Relaxed structures from a DFT study of the aqueous equilibrium [Mn(C6H4O2)(H2O)4] ⇌ [Mn(C6H4O2)(OH)(H2O)3]⁻ + H⁺; ligand, in any protonation state: catecholate

They can include metastable forms and fragments. Learned potentials proposed many of the starting structures.

A dissolved species (6 C, 9 H, 1 Mn and 5 O atoms, charge -1, sextet), relaxed in B3LYP-D4 in a continuum of water:
21
pbc="F F F"
Mn -0.125 0.004 -1.828
O -0.458 1.276 -0.2
C 0.09 0.81 0.927
C -0.003 1.48 2.157
C 0.585 0.955 3.323
C 1.278 -0.256 3.266
C 1.384 -0.944 2.043
C 0.806 -0.439 0.867
O 0.886 -1.062 -0.312
H -0.549 2.429 2.192
H 0.495 1.499 4.268
H 1.738 -0.674 4.166
H 1.927 -1.894 1.989
O -1.885 1.118 -2.851
O -1.446 -1.817 -2.165
O 1.021 0.283 -3.468
H -1.755 -1.967 -3.073
H -2.191 0.732 -3.687
H 1.914 -0.083 -3.408
H -2.685 1.2 -2.307
H -1.027 -2.65 -1.897

A dissolved species (6 C, 7 H, 1 Mn and 4 O atoms, charge -1, sextet), relaxed in B3LYP-D4 in a continuum of water:
18
pbc="F F F"
Mn 1.504 -0.649 1.626
O 1.559 0.297 -0.203
C 0.367 0.228 -0.813
C 0.113 0.813 -2.063
C -1.153 0.719 -2.667
C -2.183 0.033 -2.02
C -1.949 -0.562 -0.767
C -0.694 -0.479 -0.146
O -0.432 -1.032 1.047
H 0.927 1.349 -2.562
H -1.324 1.184 -3.642
H -3.171 -0.047 -2.482
H -2.75 -1.103 -0.252
O 2.878 -1.709 2.571
O 1.382 1.084 3.025
H 2.862 -2.665 2.427
H 1.469 0.89 3.972
H 0.595 1.648 2.948

A dissolved species (6 C, 9 H, 1 Mn and 5 O atoms, charge -1, sextet), relaxed in B3LYP-D4 in a continuum of water:
21
pbc="F F F"
Mn 2.371 -0.973 0.185
O 0.915 0.122 1.072
C -0.348 0.43 0.809
C -1.096 1.216 1.716
C -2.42 1.588 1.465
C -3.051 1.18 0.286
C -2.339 0.391 -0.626
C -1.016 0.011 -0.384
O -0.362 -0.726 -1.344
H -0.596 1.541 2.633
H -2.956 2.201 2.195
H -4.085 1.465 0.075
H -2.808 0.052 -1.555
O 4.261 -1.089 0.752
O 1.163 -2.532 -0.371
O 2.201 0.216 -1.752
H 2.66 -0.141 -2.529
H 4.596 -0.345 1.27
H 1.491 -3.148 -1.041
H 1.242 0.053 -1.91
H 0.178 -1.511 -0.947

A dissolved species (6 C, 5 H, 1 Mn and 3 O atoms, charge -1, sextet), relaxed in B3LYP-D4 in a continuum of water:
15
pbc="F F F"
Mn -2.587 1.052 -0.378
O -0.779 1.072 -1.279
C 0.113 0.344 -0.584
C 1.448 0.187 -0.979
C 2.338 -0.588 -0.216
C 1.895 -1.213 0.952
C 0.559 -1.066 1.364
C -0.343 -0.296 0.616
O -1.628 -0.121 0.968
H 1.785 0.682 -1.895
H 3.377 -0.699 -0.542
H 2.583 -1.816 1.551
H 0.202 -1.552 2.277
O -4.387 1.729 -0.543
H -4.576 2.286 -1.312

A dissolved species (6 C, 9 H, 1 Mn and 5 O atoms, charge -1, sextet), relaxed in B3LYP-D4 in a continuum of water:
21
pbc="F F F"
Mn 1.439 -0.523 -1.148
O -0.289 -1.222 -0.205
C -0.732 -0.376 0.731
C -1.897 -0.606 1.48
C -2.333 0.308 2.456
C -1.599 1.472 2.693
C -0.428 1.724 1.955
C 0.026 0.825 0.975
O 1.133 1.028 0.255
H -2.466 -1.522 1.287
H -3.245 0.102 3.024
H -1.929 2.191 3.449
H 0.153 2.634 2.134
O 1.011 -2.088 -2.841
O 3.373 -1.101 -1.159
O 1.022 0.923 -2.844
H 0.139 -2.503 -2.749
H 1.64 -2.828 -2.831
H 3.924 -0.698 -0.475
H 0.509 1.704 -2.58
H 0.552 0.554 -3.609

A dissolved species (6 C, 7 H, 1 Mn and 4 O atoms, charge -1, sextet), relaxed in B3LYP-D4 in a continuum of water:
18
pbc="F F F"
Mn -1.427 1.343 -1.263
O -1.044 -0.649 -0.936
C -0.222 -0.812 0.111
C 0.246 -2.068 0.526
C 1.108 -2.195 1.63
C 1.509 -1.058 2.334
C 1.051 0.21 1.935
C 0.192 0.36 0.836
O -0.266 1.551 0.424
H -0.075 -2.954 -0.031
H 1.459 -3.186 1.932
H 2.179 -1.146 3.194
H 1.36 1.108 2.48
O -3.034 2.335 -1.835
O 0.073 1.957 -2.806
H -0.209 1.917 -3.734
H -3.82 1.804 -2.026
H 0.921 1.484 -2.774

A dissolved species (6 C, 9 H, 1 Mn and 5 O atoms, charge -1, sextet), relaxed in B3LYP-D4 in a continuum of water:
21
pbc="F F F"
Mn -0.111 -0.003 -1.831
O -0.478 1.258 -0.202
C 0.075 0.801 0.927
C -0.036 1.467 2.158
C 0.557 0.951 3.325
C 1.273 -0.246 3.269
C 1.399 -0.929 2.045
C 0.816 -0.434 0.868
O 0.913 -1.053 -0.312
H -0.6 2.405 2.192
H 0.454 1.492 4.271
H 1.738 -0.656 4.17
H 1.959 -1.869 1.992
O -1.855 1.128 -2.87
O -1.454 -1.813 -2.132
O 1.043 0.261 -3.467
H -1.797 -1.97 -3.026
H -2.107 0.811 -3.752
H 1.94 -0.093 -3.396
H -2.684 1.144 -2.365
H -1.046 -2.653 -1.865

A dissolved species with 12 outer waters (6 C, 33 H, 1 Mn and 17 O atoms, charge -1, sextet), relaxed in B3LYP-D4 in a continuum of water:
57
pbc="F F F"
Mn 0.213 -0.173 -0.348
O -0.079 0.802 1.498
C 0.908 0.586 2.387
C 0.923 1.176 3.658
C 1.968 0.916 4.56
C 3.007 0.057 4.193
C 3.005 -0.544 2.923
C 1.971 -0.292 2.011
O 1.923 -0.847 0.788
H 0.103 1.845 3.935
H 1.963 1.386 5.547
H 3.824 -0.152 4.889
H 3.812 -1.22 2.625
O -1.644 0.649 -1.135
O -0.498 -2.275 -0.738
O 1.194 0.12 -2.161
H -0.417 -2.378 -1.716
H -2.01 0.342 -2.003
H 2.148 -0.026 -2.032
H -2.375 1.027 -0.588
H 0.182 -2.869 -0.319
O -0.073 -1.796 -3.394
H 0.522 -1.064 -3.019
H 0.444 -2.269 -4.062
O -0.482 -3.511 2.853
H -0.701 -4.377 3.227
H -1.264 -3.263 2.306
O 1.397 -3.461 0.777
H 1.709 -2.516 0.837
H 0.804 -3.565 1.555
O -2.355 -0.241 -3.598
H -1.59 -0.859 -3.657
H -2.072 0.55 -4.117
O -1.452 2.06 -4.838
H -1.124 1.925 -5.74
H -0.64 2.21 -4.287
O 3.887 -0.388 -0.941
H 4.323 -1.233 -1.12
H 3.203 -0.594 -0.241
O -2.46 -2.608 1.126
H -3.238 -3.119 0.859
H -1.894 -2.522 0.322
O -1.106 3.263 1.16
H -0.668 2.381 1.308
H -0.814 3.552 0.266
O -0.395 4.174 -1.385
H -1.217 4.466 -1.807
H -0.004 3.523 -2.022
O -2.46 -0.107 2.392
H -2.543 -0.988 1.967
H -1.566 0.216 2.103
O -3.414 1.804 0.621
H -3.252 1.098 1.292
H -2.701 2.458 0.821
O 0.673 2.413 -3.175
H 0.928 1.498 -2.776
H 1.476 2.761 -3.589

A dissolved species with 12 outer waters (6 C, 33 H, 1 Mn and 17 O atoms, charge -1, sextet), relaxed in B3LYP-D4 in a continuum of water:
57
pbc="F F F"
Mn 0.595 -0.179 -0.392
O 0.755 1.042 1.347
C 1.666 0.59 2.23
C 2.034 1.308 3.376
C 2.984 0.793 4.272
C 3.572 -0.45 4.027
C 3.212 -1.183 2.885
C 2.267 -0.681 1.98
O 1.883 -1.352 0.878
H 1.564 2.279 3.56
H 3.259 1.369 5.161
H 4.312 -0.858 4.721
H 3.663 -2.159 2.683
O -1.116 1.099 -1.004
O -0.366 -2.062 -0.981
O 1.586 0.391 -2.101
H -1.259 -2.129 -1.403
H -1.201 1.087 -1.975
H 2.365 -0.129 -2.342
H -2.023 1.012 -0.617
H -0.333 -2.722 -0.255
O -3.953 -1.785 0.341
H -3.255 -1.99 1.012
H -3.563 -2.018 -0.532
O 0.097 3.673 -3.783
H 0.773 3.518 -3.066
H -0.63 4.141 -3.346
O 3.838 -2.233 -0.719
H 3.42 -2.908 -1.273
H 3.109 -1.921 -0.112
O -2.07 -2.089 2.331
H -1.242 -2.538 2.055
H -1.841 -1.131 2.418
O -1.668 0.654 2.459
H -2.327 0.866 1.766
H -0.787 0.84 2.037
O 0.243 -3.324 1.382
H 0.668 -4.166 1.598
H 0.973 -2.643 1.265
O 1.952 3.028 -1.924
H 1.87 2.03 -1.98
H 1.625 3.256 -1.022
O -2.802 -2.214 -2.149
H -2.867 -1.463 -2.801
H -2.974 -3.023 -2.654
O -2.867 -0.155 -3.879
H -3.458 0.546 -3.565
H -1.959 0.246 -3.861
O -0.378 0.914 -3.804
H 0.407 0.646 -3.235
H -0.289 1.889 -3.901
O -3.472 0.853 0.291
H -3.766 -0.1 0.288
H -4.255 1.388 0.093
O 1.018 3.57 0.647
H 0.129 3.953 0.62
H 0.883 2.623 0.954

A dissolved species with 12 outer waters (6 C, 35 H, 1 Mn and 18 O atoms, charge -1, sextet), relaxed in B3LYP-D4 in a continuum of water:
60
pbc="F F F"
Mn -0.267 -0.068 0.67
O 1.641 -0.59 -0.211
C 1.547 -0.643 -1.551
C 2.66 -0.569 -2.399
C 2.51 -0.635 -3.794
C 1.239 -0.782 -4.353
C 0.112 -0.862 -3.517
C 0.244 -0.79 -2.123
O -0.808 -0.839 -1.288
H 3.652 -0.456 -1.953
H 3.392 -0.573 -4.437
H 1.114 -0.839 -5.438
H -0.889 -0.982 -3.942
O -2.575 0.201 0.902
O -0.54 -2.011 1.908
O 0.167 0.889 2.498
O -0.137 2.037 -0.301
H -2.921 0.542 0.05
H -2.691 0.9 1.587
H -0.418 -1.78 2.861
H -1.467 -2.334 1.796
H 0.858 1.564 2.451
H -0.592 2.767 0.193
H -0.398 2.138 -1.247
O -2.901 0.601 -1.843
H -3.572 0.118 -2.346
H -2.126 -0.036 -1.721
O 2.417 2.944 0.276
H 1.549 2.577 -0.013
H 2.931 2.153 0.568
O 1.369 4.568 2.191
H 1.835 3.956 1.562
H 1.514 4.188 3.07
O 1.671 -3.126 0.708
H 0.881 -2.962 1.268
H 1.799 -2.221 0.318
O -3.122 -2.556 1.169
H -2.79 -2.877 0.293
H -3.136 -1.58 1.075
O 3.686 0.572 0.937
H 3.596 0.366 1.88
H 2.932 0.076 0.488
O -2.129 2.029 2.879
H -2.401 2.027 3.808
H -1.204 1.599 2.838
O -1.997 -3.222 -1.257
H -1.573 -2.32 -1.308
H -1.224 -3.828 -1.198
O 0.407 -4.669 -1.159
H 0.388 -5.566 -0.795
H 0.911 -4.133 -0.491
O -0.967 2.233 -2.942
H -1.78 1.73 -2.702
H -0.405 1.566 -3.37
O 0.045 -0.919 4.347
H 0.197 -0.148 3.706
H 0.928 -1.199 4.631
O -1.2 4.038 1.233
H -1.625 3.452 1.9
H -0.334 4.284 1.635

A dissolved species with 12 outer waters (6 C, 35 H, 1 Mn and 18 O atoms, charge -1, sextet), relaxed in B3LYP-D4 in a continuum of water:
60
pbc="F F F"
Mn -0.579 0.33 -0.111
O 1.307 -0.704 -0.313
C 1.536 -1.066 -1.587
C 2.788 -1.502 -2.04
C 2.971 -1.91 -3.372
C 1.894 -1.882 -4.261
C 0.633 -1.444 -3.822
C 0.43 -1.031 -2.496
O -0.76 -0.636 -2.027
H 3.622 -1.527 -1.331
H 3.956 -2.249 -3.706
H 2.026 -2.199 -5.299
H -0.218 -1.423 -4.51
O -2.699 1.07 -0.651
O -1.749 -0.995 1.403
O -0.224 1.433 1.652
O 0.235 2.217 -1.261
H -2.766 1.305 -1.589
H -2.968 1.884 -0.151
H -2.214 -0.34 1.97
H -2.452 -1.595 1.032
H 0.133 2.326 1.555
H -0.215 3.04 -0.946
H 0.111 2.189 -2.221
O -2.49 1.342 2.8
H -2.417 1.426 3.761
H -1.536 1.453 2.423
O 2.725 2.667 0.006
H 2.932 1.835 0.503
H 1.939 2.44 -0.536
O 1.425 -3.084 0.917
H 0.908 -2.988 1.744
H 1.399 -2.171 0.519
O -0.871 4.387 -0.016
H -0.108 4.478 0.614
H -0.944 5.241 -0.469
O -2.041 -2.97 -1.865
H -1.642 -2.055 -1.944
H -1.264 -3.528 -1.629
O 1.268 4.266 1.641
H 1.735 5.079 1.886
H 1.907 3.741 1.088
O 1.331 0.206 3.394
H 0.943 -0.691 3.441
H 0.726 0.691 2.75
O -3.241 3.227 0.909
H -3.039 2.692 1.711
H -2.408 3.703 0.694
O -3.527 -2.702 0.334
H -3.028 -2.842 -0.522
H -4.359 -2.276 0.078
O -0.076 -2.284 3.128
H -0.758 -1.861 2.546
H -0.568 -2.795 3.787
O 0.321 -4.346 -1.247
H 0.686 -3.928 -0.425
H 0.876 -3.988 -1.958
O 3.183 0.261 1.277
H 2.666 0.245 2.115
H 2.548 -0.161 0.629
